Calculated properties

rev-vdW-DF2 predicts that the reaction HI* → H* + I* on Ru(0001) precovered with 2.9 tmm per nm² (1.02 nm² cell, tmm: trimethylenemethane) (remark: not checked against measurements) has a ΔE_rxn (species adsorbed separately) of -2.23 eV.
r2SCAN on r2SCAN+rVV10 geometries gives a free-standing α-Al2O3(01-12) slab (corundum, R-3c) with 8 cation layers (indexed on a 4.8 × 4.8 × 13.0 Å cell, 2×2 cell, bare, 2 Mg for Al and 1 O vacancy per 97 Å² cell, dopants in the outermost cation layer) (remark: not checked against measurements) a solution energy (taking up rock-salt MgO and giving off corundum) of 0.364 eV per Mg and a Δ(E_vac,near − E_vac,far) on doping (faces near to and far from the dopants) of -0.48 eV.